Computed values

At the HSEsol level, HgCdMgTe3 (Cm) shows a computed smallest direct gap of 1.360 eV.